Ga₃Mn₂ [#164], (0001) biaxial strain, ε = -2.4% by DFT (LDA) -> net magnetization 0.53 μ_B/atom